Computed values

Ni3Pt2Co (Pmmm), at 4 GPa | r2SCAN | power reflection coefficient at 589 nm 68.42 % | index of refraction n for 589 nm light 2.572 | k at 589 nm 4.452 | index of refraction n for 193 nm light 1.267 | k at 193 nm 1.632
cesium tetrafluoroargentate(III) (P4/mmm), on the lattice of CsCuF4 | PBEsol | power reflection coefficient at 589 nm 37.24 % | index of refraction n for 589 nm light 0.629 | k at 589 nm 1.165 | index of refraction n for 193 nm light 1.387 | k at 193 nm 0.060
Zn3Sn2CuO6 (P4mm) | rev-vdW-DF2 | power reflection coefficient at 589 nm 20.95 % | index of refraction n for 589 nm light 2.597 | k at 589 nm 0.450 | index of refraction n for 193 nm light 1.802 | k at 193 nm 1.404
Hf2PbSrO6 (Pmma), Pmma order with 67% unlike pairs | OFR2 | power reflection coefficient at 589 nm 17.03 % | index of refraction n for 589 nm light 2.405 | k at 589 nm 0.000 | index of refraction n for 193 nm light 2.353 | k at 193 nm 1.705
InCuAl2O5 (P3m1) | r2SCAN+rVV10 | power reflection coefficient at 589 nm 14.09 % | index of refraction n for 589 nm light 2.046 | k at 589 nm 0.498 | index of refraction n for 193 nm light 2.027 | k at 193 nm 0.415
BiSn2SbTe5 (P1) | r2SCAN | power reflection coefficient at 589 nm 60.88 % | index of refraction n for 589 nm light 3.928 | k at 589 nm 3.984 | index of refraction n for 193 nm light 1.351 | k at 193 nm 1.324
AlHf2NbO8 (I-4m2) | HSE06+BSE | power reflection coefficient at 589 nm 13.69 % | index of refraction n for 589 nm light 2.175
Sn3Te (P4/mmm) | r2SCAN | power reflection coefficient at 589 nm 78.90 % | index of refraction n for 589 nm light 2.566 | k at 589 nm 5.994 | index of refraction n for 193 nm light 1.100 | k at 193 nm 2.028